| formula | symmetry | functional | wavelength of the reflectance dip [nm] | reflectance at the local minimum of the reflection spectrum [%] |
|---|---|---|---|---|
| CoPdP | P4/nmm | r2SCAN | 430 | 38 |
| RaMgGe | No. 129 | r2SCAN | 440 | 47 |